With MVS, we obtain for Al5As7Ga3P (R3m, no. 160) (under 3 GPa pressure) a mean electron mass of 0.33 m_e.

Calculations on BaCa2S8Sr (P422, no. 89) with PBEsol+D3(BJ) (remark: doubtful) yield a mean electron mass of 0.54 m_e.

Calculations on Ga2O11Si3Sn (P1, no. 1) with mBJ yield a mean electron mass of 0.87 m_e.

Calculations on C2N4O4Se3 (C2/c) with r²SCAN+D3(BJ)-ATM yield a mean electron mass of 2.14 m_e.